Simulation summary

Q: What does PBE+D3(BJ) give for trigonal Cd2ZnS2Se (space group P3m1)?
A: The volume is 24.1 Å³ per atom.

Q: What does DFT (PBEsol) give for tetragonal strontium aluminum tantalate (space group P4/mmm) (-1% isotropic strain within the (001) plane) (remark: doubtful)?
A: The hole mass (harmonic mean over directions) is 1.196 m_e.

Task: estimate the HSE06@PBE result for CaMgPt3O8 (space group R3m).
Answer: calculated smallest direct gap 3.265 eV

Q: What does r²SCAN+SOC give for orthorhombic La3Sn4 (space group Cmcm)?
A: The density of states within about 0.4 eV of the Fermi level is 0.441 states/eV per atom.

Q: What does r2SCAN meta-GGA give for orthorhombic Cr3AlB4 (space group Pmmm)?
A: The formation energy is -0.35 eV per atom.

Task: estimate the DFT (PBE) result for CaPbZrTiO6 (space group Pm) (remark: doubtful).
Answer: mean electron effective mass 0.96 electron masses

Q: What does DFT (PBE) give for trigonal niobium disulfide (space group P-3m1) (with the lattice vectors of PtS2)?
A: The density of states within about 0.2 eV of the Fermi level is 0.903 states/eV per atom and the mean Fermi velocity is 3.175 10⁵ m/s.

Q: What does DFT (PBEsol) give for tetragonal WRu (space group P4/mmm)?
A: The elastic constant C13 is 256.7 GPa, the elastic constant C33 is 473.9 GPa, the elastic constant C44 is 176.2 GPa, the Poisson's ratio (Hill average) is 0.307, the longitudinal speed of sound in a polycrystal is 5.675 km/s and the transverse speed of sound in a polycrystal is 2.993 km/s.

Q: What does MACE-MPA-0 (machine-learned potential) give for rhombohedral ScInGa2O6 (space group R3) (R3 configuration, 50% heteroatomic pairs)?
A: The shear modulus (Hill average) is 69.31 GPa, the Young's modulus (Hill average) is 184.0 GPa, the elastic constant C11 is 292.1 GPa, the elastic constant C12 is 151.3 GPa, the elastic constant C13 is 111.8 GPa and the elastic constant C33 is 269.2 GPa.

Task: estimate the r2SCAN meta-GGA result for a sheet of ZrPtS2Se2 (+0.75% biaxial strain in its plane).
Answer: calculated band gap 0.90 eV

Q: What does HSEsol give for monoclinic VSnTe4 (space group P2/m) (strained +2.25% in shear between [100] and [010])?
A: The largest spin moment on one atom is 1.853 μB.

Task: estimate the HSE06 hybrid DFT result for monoclinic Zr3TiO6Se2 (space group Pm).
Answer: calculated band gap 1.95 eV

Q: What does DFT (PBE) give for rhombohedral GaAlO3 (space group R3c) (remark: without LO-TO splitting)?
A: The highest zone-center phonon frequency is 684 cm⁻¹.

Task: estimate the DFT (PBE) result for orthorhombic NbZrV2Si4 (space group Pmm2) (12 GPa).
Answer: density of states within about 0.2 eV of the Fermi level 0.668 states/eV per atom

Task: estimate the PBE+D4 result for orthorhombic InGaAl3P5 (space group Imm2) (-2.4% isotropic strain within the (010) plane).
Answer: volume 20.6 Å³ per atom

Q: What does RPBE give for MnPd (space group R-3m) (remark: not the ground state)?
A: The density of states at the Fermi level is 0.768 states/eV per atom, the spin polarisation near the Fermi level is -59.39 %, the largest spin moment on one atom is 3.853 μB and the energy relative to the CsCl type structure is 161.0 meV/atom.
When MnPd (CuAuI type, P4/mmm) is measured, the ordered moment is 4.4 μB (for Mn, 298 K, neutron diffraction).

Task: estimate the optB88-vdW result for hexagonal VNb2N3 (space group P-62m) (remark: doubtful: it includes the strain energy of another functional's geometry).
Answer: formation energy -1.34 eV per atom

Task: estimate the r2SCAN meta-GGA result for calcite-type iron borate (space group R-3c) (under uniaxial strain of -0.8% in the [0001] direction) (remark: not the ground state).
Answer: lattice constant a 4.653 Å, lattice constant c 14.37 Å, density 4.241 g/cm³, mean distance to the nearest neighbour 1.510 Å, shortest distance from O to its first shell of neighbours 1.379 Å and longest distance from O to its first shell of neighbours 1.379 Å
Experiment gives unstrained FeBO3 (calcite structure, R-3c) a = 4.626, c = 14.496 Å. Experiment gives unstrained FeBO3 (trigonal, R-3c) a density of 4.28 g/cm³ (298 K, X-ray density).

Task: estimate the PET-OMat-S (machine-learned potential) result for orthorhombic CaCo2CO (space group Fmmm) (4 GPa).
Answer: volume 13.4 Å³ per atom

Task: estimate the EAM (force field) result for orthorhombic Fe4Co5Pt (space group Cmmm) (under uniaxial strain of +0.5% in the [001] direction).
Answer: volume 11.6 Å³ per atom

Q: What does DFT (PBE) give for monoclinic InGaN2 (space group Cm) (under uniaxial strain of -1.5% in the [100] direction)?
A: The volume is 13.7 Å³ per atom.

Q: What does DFT (PBE) give for wurtzite gallium antimonide (space group P6_3mc)?
A: The bulk modulus is 45 GPa.
Measurements on GaSb (F-43m) find a bulk modulus of 56 GPa (polycrystal, 298 K).

Q: What does PW91 give for tetragonal Cu2MnGaSe4 (space group I-4) (+1.6% isotropic strain within the (001) plane)?
A: The calculated band gap is 0.00 eV.

Q: What does DFT (PBEsol) give for orthorhombic Cr2SeTe (space group Pmn2_1) (under uniaxial strain of +0.8% in the [100] direction)?
A: The density of states within about 0.2 eV of the Fermi level is 0.691 states/eV per atom, the largest spin moment on one atom is 3.260 μB, the energy relative to the unstrained cell is 0.211 meV/atom and the uniaxial stress, positive in tension is 0.364 GPa.

Q: What does PET-OMAD-S (machine-learned potential) give for hexagonal tungsten triselenide (space group P6/mmm)?
A: The bulk modulus is 63 GPa.

Task: estimate the PBE+D3(BJ) result for trigonal Mo4S3Se5 (space group P3m1) (P3m1 configuration, 15% heteroatomic pairs).
Answer: lattice constant a 3.228 Å, lattice constant c 24.97 Å, density 6.447 g/cm³ and mean distance to the nearest neighbour 2.465 Å

Q: What does PET-OMAD-S (machine-learned potential) give for rhombohedral In4Ga3P5As2 (space group R3m)?
A: The bulk modulus is 65 GPa.

Q: What does DFT (PBEsol) give for monoclinic Ni2GeSi (space group P2_1) (+1% isotropic strain within the (001) plane)?
A: The volume is 12.0 Å³ per atom.

Task: estimate the DFT (PBEsol) result for rhombohedral BaAl2B2O7 (space group R32) (-3% isotropic strain within the (0001) plane).
Answer: volume 14.5 Å³ per atom

Q: What does r2SCAN meta-GGA give for tetragonal Pb2HfZrO6 (space group P4/mmm) (16 GPa)?
A: The calculated band gap is 2.92 eV.

Task: estimate the PBE+U result for orthorhombic Gd2Ru3Tl9 (space group Cmcm).
Answer: volume 23.6 Å³ per atom

Task: estimate the GFN1-xTB (tight binding) result for monoclinic Ge3Sn (space group P2_1/m).
Answer: volume 26.1 Å³ per atom